Calculated properties

Q: What does DFT-r2SCAN give for boundary diffusion of Al in hcp Ru along the (20-21)[1-210] symmetric tilt boundary (remark: this method missed its lab check)?
A: The energy of substitutional Al relative to the lowest-energy Al configuration there is 0.00 eV and the excess energy of the Al_Ru–V_Ru defect complex over the most favorable Al state there is 1.86 eV.

Task: estimate the DFT-PBEsol result for intragranular diffusion of Al in bulk Mo (remark: the same calculation in r2SCAN missed its lab check).
Answer: energy of substitutional Al relative to the lowest-energy Al configuration there 0.00 eV and excess energy of the Al_Mo–V_Mo defect complex over the most favorable Al state there 2.90 eV